DFT results

compound & space group & system & theory & remark & result \\
\hline
Sr$_{2}$FeTaO$_{6}$ & Fm-3m & neutral oxygen vacancy, pure-element reservoirs, 30-atom supercell & DFT (PBEsol) & not the ground state & ΔE$_{f}$ 4.1 eV \\
Ti$_{6}$Pt$_{7}$Al$_{16}$ & Fm-3m & - & rMS-RPBEl & - & density of states within about 0.4 eV of the Fermi energy 0.305 states/eV per atom \\
pyrite-type SiN$_{2}$ & - & boron atom occupying a silicon lattice site, 1 of 16 replaced & DFT (r2SCAN) & - & lattice parameter a 4.426 Å; average distance from the dopant site to its 6 nearest neighbors 1.857 Å; volume change per atom -0.960 % \\
Ni$_{4}$ZnO$_{8}$ & R-3m & cobalt atom occupying a nickel lattice site (site 1 of 2), 1 of 8 replaced & hybrid DFT (HSE06) & not the ground state & net spin magnetisation per cell 3 Bohr magnetons; maximum atom-resolved spin moment 1.731 Bohr magnetons \\
PbFe$_{2}$SnO$_{6}$ & Pmn2$_{1}$ & - & hybrid DFT (HSE06) & not the ground state & magnetization M 1.0 μB/atom \\
Sc$_{3}$Pt$_{2}$Au & P4/mmm & neutral platinum vacancy, simulation box of 24 atoms & HISS & doubtful: the average over energy may be far from the value at the Fermi level itself, and can even change the other way & density of states within about 0.4 eV of the Fermi energy 0.475 states/eV per atom \\
Sc$_{3}$P$_{2}$ & Pnma & (010) facet, slab thickness = 3.7 Å & r2SCAN+D3(BJ)-ATM & - & specific surface energy 1.8 J/m² \\
Rb$_{2}$Sb$_{2}$Al$_{2}$O$_{7}$ & P-3m1 & (10-11) facet, slab thickness = 12.7 Å & HSEsol & - & calculated energy band gap 3.1 eV \\
Sr$_{2}$H$_{3}$NO$_{6}$ & P-62m & phosphorus atom occupying a nitrogen lattice site, 25% P doping & DFT (LDA) & - & calculated largest energy gap near the Fermi level 2.823 eV; calculated E$_{gap}$ (HOMO-LUMO) 2.823 eV \\
KTl2Br3 & Immm & - & DFT (LDA) & - & harmonic mean of the directional hole effective masses 0.689 m_0 \\
RhCo$_{2}$Pt & I-4m2 & (100) facet, slab thickness = 5.5 Å & DFT (r2SCAN) & - & specific surface energy 2.3 J/m² \\
Cu$_{2}$SnCl$_{6}$ & R3 & atomically thin sheet, 4 monolayers & r2SCAN+rVV10 & doubtful & electron affinity 4.9 eV \\